Calculated properties

Fm-3m Ag(111)/P3<sub>1</sub>21 Se(10-10) interface by r²SCAN+rVV10 with HSE06 band edges (remark: this method failed a lab check: a barrier's change between two metals on one substrate) -> electron injection barrier 0.550 eV, hole injection barrier 1.03 eV
Pm-3m SmRh(110)/Fm-3m ZrO<sub>2</sub>(110) interface by r²SCAN+rVV10 with HSE06 band edges (remark: this method failed a lab check: a barrier's change between two metals on one substrate; 4f levels left out) -> electron injection barrier 1.42 eV, hole injection barrier 3.57 eV
PtSi on In2AsP(001) by r²SCAN with HSE06 band edges (remark: this method failed a lab check: a barrier's change between two contacts on one III–V crystal; this method failed a lab check: a barrier's change between two nitrides or other such compounds on Si or Ge) -> electron injection barrier 0.0601 eV, hole injection barrier 0.691 eV
Fm-3m Ni(111) on R-3c InF3(0001) by r²SCAN+rVV10 with HSE06 band edges (remark: this method failed a lab check: a barrier's change between two metals on one substrate) -> electron injection barrier 1.09 eV, hole injection barrier 5.35 eV
P6<sub>3</sub>/mmc Ti<sub>2</sub>AlC(0001)/P6<sub>3</sub>mc ZnO(10-10) interface by r²SCAN+rVV10 with HSE06 band edges (remark: this method failed a lab check: a barrier's change between two metals on one substrate) -> electron injection barrier 0.0208 eV, hole injection barrier 2.50 eV
P-6m2 NbN(10-10) on F-43m CuI(110) by r²SCAN+rVV10 with HSE06 band edges (remark: this method failed a lab check: a barrier's change between two metals on one substrate) -> electron injection barrier 2.03 eV, hole injection barrier 0.522 eV
Ti(0001) deposited on LaScO<sub>3</sub>(100) (orthorhombic perovskite structure) by r²SCAN+rVV10 with HSE06 band edges -> electron injection barrier 1.15 eV
P63/mmc Ti(0001) on P63/m Si3N4(10-10) by r²SCAN+rVV10 with HSE06 band edges (remark: this method failed a lab check: a barrier's change between two metals on one substrate) -> electron injection barrier 2.79 eV, hole injection barrier 3.00 eV
V(110) deposited on Hf-ended SrHfO<sub>3</sub>(010) (orthorhombic perovskite structure) by r²SCAN+rVV10 with HSE06 band edges -> electron injection barrier 1.58 eV
Fd-3m TiW(110) [bcc (110)] on Pnma YScO3(100) by r²SCAN+rVV10 with HSE06 band edges (remark: this method failed a lab check: a barrier's change between two metals on one substrate) -> electron injection barrier 1.78 eV, hole injection barrier 4.52 eV
I4/mmm In(101) on F-43m VFeSb(110) by r²SCAN+rVV10 with HSE06 band edges (remark: this method failed a lab check: a barrier's change between two metals on one substrate) -> electron injection barrier 0.610 eV, hole injection barrier 0.835 eV
ErAs/Si(111) interface by r²SCAN with HSE06 band edges (remark: this method failed a lab check: a barrier's change between two nitrides or other such compounds on Si or Ge; 4f levels left out) -> electron injection barrier 0.0471 eV, hole injection barrier 1.07 eV